When V_O with added N near the a-La₂O₃/a-SiO₂ interface (1.8 Å deep in a-La₂O₃, measured from interface 1) is calculated with HISS (remark: one site in one model; the defect moves or rebonds away from this site; a lower structure may be missing; the passivant doesn't stay bonded at the defect; an unsure charge correction; its depth differs with its charge; not checked against measurements), the nitrogen binding energy (positive when bound, relative to the free atom) for EF at the top of the valence band of amorphous La₂O₃ is 10.35 eV.
When an O vacancy with added N near the interface of amorphous HfO2 on amorphous In3GaZn2O8 (0.0 Å into the amorphous HfO2 from interface 2) is calculated with HISS (remark: one site in one model; includes a wider rearrangement of the stack; a lower structure may be missing; a nearby site is lower; a lower state of another sort isn't counted; not checked against measurements), the nitrogen binding energy (positive when bound, relative to the free atom) for EF at the top of the valence band of amorphous In₃GaZn₂O₈ is 6.46 eV.
We ran HISS on (V_O + N) near the interface of GaN(11̄00) with overlying SiO₂ (0.7 Å deep in a-SiO₂, measured from interface 1) (remark: one site in one model; the defect moves or rebonds away from this site; includes a wider rearrangement of the stack; not checked against measurements) and found that its N binding energy at fixed charge state q = +2 (free-atom reference, positive = bound) is 3.32 eV, its N binding energy at fixed charge state q = +1 (free-atom reference, positive = bound) is 3.34 eV, its binding energy relative to an isolated N atom (positive if bound) with the Fermi level at the valence band maximum of GaN is 3.32 eV and its energy cost of removing the bound N as a free atom with EF at mid-gap of GaN is 4.62 eV.
When the oxygen vacancy with an added nitrogen atom near the interface of monoclinic HfO₂(001) deposited on amorphous SiO₂ (0.8 Å from interface 2 in m-HfO₂) is calculated with HSE06 hybrid DFT (remark: one site in one model; not checked against measurements), the N binding energy at fixed charge state q = +1 (free-atom reference, positive = bound) is 4.09 eV, the N binding energy at fixed charge state q = 0 (free-atom reference, positive = bound) is 5.64 eV, the N binding energy at fixed charge state q = -1 (free-atom reference, positive = bound) is 8.57 eV and the binding energy (positive if bound) relative to a free N atom (Fermi level at the CBM of monoclinic HfO2) is 8.57 eV.